Computed values

[PET-OMat-S (machine-learned potential)] SnPb2CdZnSe5 (Cm): formation energy from the elements = -0.48 eV/atom
[vdW-DF-C09] W-Mo compound W₅Mo₂ (#12) (remark: doubtful: it includes the strain energy of another functional's geometry): formation energy from the elements = 0.00 eV/atom
[PET-OMAD-S (machine-learned potential)] MgZn₄Se₃Te₂ (#8): formation energy from the elements = -0.65 eV/atom
[PBE+D3(BJ)] chalcopyrite CGSe (remark: doubtful: it includes the strain energy of another functional's geometry): formation energy from the elements = -0.45 eV/atom; vs measured: formation enthalpy = -316.6 kJ/mol